Simulation summary

Compound & Space group & Theory & Volume [Å³/atom] \\
\hline
CuZnTe$_{2}$ & R3m & r2SCAN+rVV10 & 26.2 \\